Computed values

Crystal, Case, Functional, Remark, Result
water-induced Ge–Si bond scission in aqueous GeH2(SiH3)-SiH3 (a molecular model of SiGe), "+4 explicit H2O, pure H2O, direct, no adduct", PBE0-D3(BJ)/SMD//B3LYP-D4, "this method missed its lab check; in ωB97M-V/SMD it lies below a neighboring minimum, so is no barrier from that side", Gibbs free energy of TS2 (Ge–O bond cleavage with H transfer) relative to the separated reactants at 25 °C 177.1 kJ/mol
Cl2-induced oxidation in water of the In–As linkage in an In(OH)2(H2O)–AsH2 cluster representing InAs, "3 additional explicit water molecules, 1 M etchant, stepwise oxidation", ωB97M-V/SMD//B3LYP-D4, "this method missed its lab check; no saddle was found, so a constrained structure stands in for it; includes the metal's uptake of water; the metal may hold too few waters", "Gibbs energy at 25 °C of the second transition state, where the arsenic–oxygen bond forms, referenced to infinitely separated reactants -253.0 kJ/mol; Gibbs free energy of TS3 (In-As bond cleavage) relative to the separated reactants at 25 °C -252.2 kJ/mol"
Ti–O bond cleavage in Ti(OH)F2-OTi(OH)3 (a cluster model of TiO2) by HF in aqueous solution, "pathway with the entering group first bound to the metal, at 1 M etchant with 3 more explicit waters", ωB97M-V/C-PCM//B3LYP-D4, "this method missed its lab check; no saddle was found, so a constrained structure stands in for it; includes the metal's uptake of water; the metal may hold too few waters; forms with a further bridge, which can be much lower, were left out", free energy of the second transition state (Ti–O bond breaking) relative to the isolated reactants at 25 °C 0.7 kJ/mol
Si-C bond oxidation of Si(OH)2F-CH2SiH3 (cluster model for SiC or SiCO) by aqueous peroxyacetic acid, "3 additional explicit water molecules, 1 M etchant, stepwise oxidation", ωB97M-V/C-PCM//B3LYP-D4, "this method missed its lab check; probably too high, as this functional overestimates saddles with a long O-O bond", "Gibbs energy of the second transition state relative to the separated reactants, C–O forms, Si–C breaks, O–O breaks and H transfer, 25 °C 157.6 kJ/mol"
H3O⁺-assisted cleavage of the Ga–O bond by HF in water for the GaCl2(H2O)-OGa(OH)2(H2O) cluster model of Ga2O3, "with 3 extra waters treated explicitly, 1 mol L⁻¹ preassembled etchant, metal first coordinates the incoming group", ωB97M-V/C-PCM//B3LYP-D4, "this method missed its lab check; no saddle was found, so a constrained structure stands in for it; includes the metal's uptake of water; the metal may hold too few waters; forms with a further bridge, which can be much lower, were left out", free energy of the second transition state (Ga–O bond breaking) relative to the isolated reactants at 25 °C -36.3 kJ/mol
aqueous reaction of H3PO4 with the In-silicate model cluster [In(OH)3-OSi(OH)3]⁻ to break the In-O bond, "pathway with the entering group first bound to the metal, at 1 M etchant with 3 more explicit waters", ωB97M-V/SMD//B3LYP-D4, "this method missed its lab check; in ωB97M-V/SMD it lies below a neighboring minimum, so is no barrier from that side; includes the metal's uptake of water; the metal may hold too few waters; forms with a further bridge, which can be much lower, were left out", "ΔG‡(TS2, H transfer) measured from the separated reactants at 25 °C -63.5 kJ/mol"
Si-Si bond cleavage in Si(SiH3)(OH)2-SiH3 (a cluster model of silicon) by HF in aqueous solution, "with 6 extra explicit water molecules and 1 M etchant, via an associative route", LC-ωPBE-D3(BJ)/SMD//B3LYP-D4, "this method missed its lab check; no saddle was found, so a constrained structure stands in for it", "G_rel of the second TS (Si–Si bond rupture, 25 °C, zero at the isolated reactants) 88.5 kJ/mol"
the aqueous cleavage of the B-O bond of BF2-OSi(OH)3 (a cluster model of borosilicate glass) by F⁻, "3 further explicit waters, etchant at 1 mol/L, associative path", LC-ωPBE-D3(BJ)/SMD//B3LYP-D4, this method missed its lab check; the vibrations don't confirm a saddle, "Gibbs energy of the second transition state relative to the separated reactants (B-F forms, B-O breaks and H transfer, 25 °C) 24.2 kJ/mol"
aqueous reaction SiF2NH(SiH2NH) (ring cluster model of silicon nitride) + HF with Si–N cleavage at SiF2-NH, "with 3 extra explicit water molecules and 1 M etchant, via an associative route", ωB97M-V/C-PCM//B3LYP-D4, "this method missed its lab check; in ωB97M-V/SMD it lies below a neighboring minimum, so is no barrier from that side", Gibbs free energy change from the isolated reactants to the second transition state (involving 2 H transfers) at 25 °C 26.0 kJ/mol; Gibbs free energy of TS3 (Si-N bond cleavage) relative to the separated reactants at 25 °C -74.6 kJ/mol
aqueous cleavage of the Si-H bond of SiH(NH2)2-H (a cluster model of hydrogen-rich nitride or polysilazane) by water, "associative mechanism, in pure water, 3 extra water molecules treated explicitly", ωB97M-V/C-PCM//B3LYP-D4, "this method missed its lab check; in ωB97M-V/SMD it lies below a neighboring minimum, so is no barrier from that side", Gibbs free energy change from the isolated reactants to the second transition state (involving 2 H transfers) at 25 °C 54.8 kJ/mol
"Hf(OH)3-NHHf(OH)3 + H2O2 reaction (aq, Hf–N cleavage, O–O retained, cluster model of oxidized Hf nitride surface)", "pathway with the entering group first bound to the metal, at 1 M etchant with 3 more explicit waters", ωB97M-V/C-PCM//B3LYP-D4, "this method missed its lab check; in ωB97M-V/SMD it lies below a neighboring minimum, so is no barrier from that side; includes the metal's uptake of water; the metal may hold too few waters; forms with a further bridge, which can be much lower, were left out", "ΔG‡(TS2, H transfer) measured from the separated reactants at 25 °C -202.9 kJ/mol; relative Gibbs energy of the third transition state (hydrogen transfer, 25 °C, separated reactants = 0) -235.5 kJ/mol"
aqueous cleavage of the Si-O bond of Si(OH)3-OCH3 (a cluster model of deposited SiO2) by water (helped by H3PO4), "with 3 extra explicit water molecules and 1 M etchant, via an associative route", LC-ωPBE-D3(BJ)/SMD//B3LYP-D4, "this method missed its lab check; in ωB97M-V/SMD it lies below a neighboring minimum, so is no barrier from that side", Gibbs free energy of TS2 (Si–O bond cleavage with H transfer) relative to the separated reactants at 25 °C 60.7 kJ/mol
water-induced Si–N bond scission in aqueous SiF3-N(CH3)2 (a molecular model of SiCN), "associative mechanism, in pure water, 3 extra water molecules treated explicitly", PBE0-D3(BJ)/SMD//B3LYP-D4, "this method missed its lab check; in ωB97M-V/SMD it lies below a neighboring minimum, so is no barrier from that side; a structure keeps a stray imaginary mode", "ΔG‡(TS2, H transfer) measured from the separated reactants at 25 °C 26.3 kJ/mol"
cleavage of the W–O bond by aqueous Cl⁻ in the WO2(OH)-OWO2OH cluster model of WO3, "pathway with the entering group first bound to the metal, at 1 M etchant with 3 more explicit waters", ωB97M-V/C-PCM//B3LYP-D4, "this method missed its lab check; no saddle was found, so a constrained structure stands in for it; includes the metal's uptake of water; the metal may hold too few waters; forms with a further bridge, which can be much lower, were left out", free energy of the second transition state (W–O bond breaking) relative to the isolated reactants at 25 °C -47.9 kJ/mol
"breaking of the Si-Ge bond in a cluster model of SiGe, Si(GeH3)(SiH3)(OH)-GeH3, on reaction with OH⁻ in the aqueous phase", "with 3 extra explicit water molecules and 1 M etchant, via an associative route", ωB97M-V/SMD//B3LYP-D4, "this method missed its lab check; no saddle was found, so a constrained structure stands in for it", free energy of the second transition state (Si–Ge bond breaking) relative to the isolated reactants at 25 °C 4.1 kJ/mol
the aqueous cleavage of the Si-N bond of Si(NH2)2(OH)-NHSiH3 (a cluster model of silicon nitride) by H3PO4, "3 further explicit waters, etchant at 1 mol/L, associative path", DLPNO-CCSD(T)/CBS//B3LYP-D4 plus ωB97M-V/SMD solvation, this method missed its lab check, Gibbs free energy change from the isolated reactants to the second transition state (involving 2 H transfers) at 25 °C -17.5 kJ/mol; free energy of intermediate 2 (an adduct) with respect to the isolated reactants at 25 °C -54.4 kJ/mol; Gibbs energy of the third activated complex (Si-O bond forming) minus the summed Gibbs energies of the individual reactants at 25 °C -10.1 kJ/mol
H3PO4-induced Zr–O bond scission in Zr(OSiH3)2(OH)-OSiH3 (a cluster representing zirconium silicate) in water, "pathway with the entering group first bound to the metal, at 1 M etchant with 3 more explicit waters", ωB97M-V/SMD//B3LYP-D4, "this method missed its lab check; in ωB97M-V/SMD it lies below a neighboring minimum, so is no barrier from that side; includes the metal's uptake of water; the metal may hold too few waters; forms with a further bridge, which can be much lower, were left out", "ΔG‡(TS2, H transfer) measured from the separated reactants at 25 °C -49.2 kJ/mol"
wet-etch step in which NH3 in water breaks the Si–Si bond of the SiH3-SiH3 model of silicon, "with 3 extra water molecules treated explicitly, 1 mol L⁻¹ etchant, direct pathway involving no adduct", ωB97M-V/C-PCM//B3LYP-D4, "this method missed its lab check; no saddle was found, so a constrained structure stands in for it", "Gibbs energy at 25 °C of the second transition state, where the silicon–oxygen bond forms, referenced to infinitely separated reactants 145.2 kJ/mol"
the aqueous cleavage of the Si-N bond of SiF3-NHSiF3 (a cluster model of silicon nitride) by acid hydrolysis with H3O⁺, "3 further explicit waters, etchant at 1 mol/L, associative path", PBE0-D3(BJ)/SMD//B3LYP-D4, "this method missed its lab check; in ωB97M-V/SMD it lies below a neighboring minimum, so is no barrier from that side; probably too high, as the hydronium must stay beside the bond", "ΔG‡(TS2, H transfer) measured from the separated reactants at 25 °C 37.5 kJ/mol"
the aqueous oxidation of the In-As bond of In(OH)2(H2O)-AsH2 (a cluster model of InAs) by H2O2, "6 further explicit waters, etchant at 1 mol/L, multistep oxidation", ωB97M-V/SMD//B3LYP-D4, "this method missed its lab check; probably too high, as this functional overestimates saddles with a long O-O bond; includes the metal's uptake of water; the metal may hold too few waters", "Gibbs energy at 25 °C of the 2nd TS (forming bond As–O, breaking bonds In–As and O–O, one hydrogen transfer) minus that of the separated reactants 96.7 kJ/mol"
Si-H bond of SiH3-H broken by aqueous OH⁻ in the presence of N(CH3)4⁺, "1 M pre-complexed etchant, +3 explicit H2O, associative route", ωB97M-V/C-PCM//B3LYP-D4, "this method missed its lab check; no saddle was found, so a constrained structure stands in for it", free energy of the second transition state (Si–H bond breaking) relative to the isolated reactants at 25 °C 48.4 kJ/mol
H3O⁺-assisted aqueous reaction of HF with the low-k SiOCH model cluster Si(OSiH3)2(CH3)-OSiH3 that breaks the Si–O bond, "1 M pre-complexed etchant, +3 explicit H2O, associative route", PBE0-D3(BJ)/SMD//B3LYP-D4, "this method missed its lab check; in ωB97M-V/SMD it lies below a neighboring minimum, so is no barrier from that side", "ΔG‡(TS2, H transfer) measured from the separated reactants at 25 °C 81.8 kJ/mol; Gibbs free energy of TS3 (Si-O bond cleavage) relative to the separated reactants at 25 °C 65.2 kJ/mol"
Mo–O bond cleavage in MoO2(OH)-OMoO2OH (a cluster model of MoO3) by HBr in aqueous solution, "with 3 extra waters treated explicitly, 1 mol L⁻¹ preassembled etchant, metal first coordinates the incoming group", ωB97M-V/C-PCM//B3LYP-D4, "this method missed its lab check; the vibrations don't confirm a saddle; includes the metal's uptake of water; the metal may hold too few waters; forms with a further bridge, which can be much lower, were left out", free energy of the second transition state (Mo–O bond breaking) relative to the isolated reactants at 25 °C 3.8 kJ/mol
W–O bond cleavage in WO2(OH)-OWO2OH (a cluster model of WO3) by H3PO4 in aqueous solution, "pathway with the entering group first bound to the metal, at 1 M etchant with 6 more explicit waters", PBE0-D3(BJ)/SMD//B3LYP-D4, "this method missed its lab check; the vibrations don't confirm a saddle; includes the metal's uptake of water; the metal may hold too few waters; forms with a further bridge, which can be much lower, were left out", free energy of the second transition state (W–O bond breaking) relative to the isolated reactants at 25 °C -3.3 kJ/mol
hydrolytic Ge–O scission in aqueous acid (H3O⁺) of the Ge(OH)3-OSiH3 cluster representing the oxide of SiGe, "without additional explicit water molecules, etchant 1 mol L⁻¹, associative route", PBE0-D3(BJ)/SMD//B3LYP-D4, "this method missed its lab check; the vibrations don't confirm a saddle; with so few waters the separated reactants lie too high, so the etchant seems too reactive", free energy of the second transition state (Ge–O bond breaking) relative to the isolated reactants at 25 °C 42.5 kJ/mol
"breaking of the Si-O bond in a cluster model of SiO2, Si(OH)2F-OSiH3, on reaction with OH⁻ in the aqueous phase", "with 6 extra explicit water molecules and 1 M etchant, via an associative route", ωB97M-V/C-PCM//B3LYP-D4, "this method missed its lab check; in ωB97M-V/SMD it lies below a neighboring minimum, so is no barrier from that side", "ΔG‡(TS2, H transfer) measured from the separated reactants at 25 °C 24.8 kJ/mol; Gibbs free energy of TS3 (2 H transfers) relative to the separated reactants at 25 °C 21.5 kJ/mol"
breaking of the Si-C bond by H2O attack on SiF3-CH3 (a molecular model of low-k organosilicate) in aqueous media, "associative mechanism, in pure water, 6 extra water molecules treated explicitly", ωB97M-V/C-PCM//B3LYP-D4, "this method missed its lab check; in ωB97M-V/SMD it lies below a neighboring minimum, so is no barrier from that side", Gibbs free energy change from the isolated reactants to the second transition state (involving 2 H transfers) at 25 °C 38.7 kJ/mol
Hf–O bond cleavage in Hf(OH)3-OHf(OH)3 (a cluster model of HfO2) by H3PO4 in aqueous solution, "pathway with the entering group first bound to the metal, at 1 M etchant with 6 more explicit waters", ωB97M-V/SMD//B3LYP-D4, "this method missed its lab check; no saddle was found, so a constrained structure stands in for it; includes the metal's uptake of water; the metal may hold too few waters; forms with a further bridge, which can be much lower, were left out", free energy of the second transition state (Hf–O bond breaking) relative to the isolated reactants at 25 °C -120.6 kJ/mol
the aqueous cleavage of the Si-N bond of SiF3-NHSi(OH)3 (a cluster model of silicon nitride) by water, "3 further explicit waters, in pure water, associative path", ωB97M-V/C-PCM//B3LYP-D4, "this method missed its lab check; in ωB97M-V/SMD it lies below a neighboring minimum, so is no barrier from that side", "ΔG‡(TS2, H transfer) measured from the separated reactants at 25 °C 11.6 kJ/mol"
Si-O bond-breaking step in wet etching of Ga silicate by aqueous HF2⁻ (cluster model SiF3-OGa(OH)2(H2O)), "with 3 extra explicit water molecules and 1 M etchant, via an associative route", r2SCAN-D4/SMD//B3LYP-D4, "this method missed its lab check; in ωB97M-V/SMD it lies below a neighboring minimum, so is no barrier from that side; includes the metal's uptake of water; the metal may hold too few waters; forms with a further bridge, which can be much lower, were left out", Gibbs free energy change from the isolated reactants to the second transition state (involving 2 H transfers) at 25 °C -46.4 kJ/mol; G(TS4) − G(separated reactants) at 25 °C (TS4 involving 3 H transfers) -40.5 kJ/mol
aqueous-phase Si–N bond breaking by HF in silicon nitride modeled by the Si(NHSiH3)2(NH2)-NHSiH3 cluster, "with 3 extra explicit water molecules and 1 M etchant, via an associative route", r2SCAN-D4/SMD//B3LYP-D4, "this method missed its lab check; in ωB97M-V/SMD it lies below a neighboring minimum, so is no barrier from that side", Gibbs free energy change from the isolated reactants to the second transition state (involving 2 H transfers) at 25 °C 6.2 kJ/mol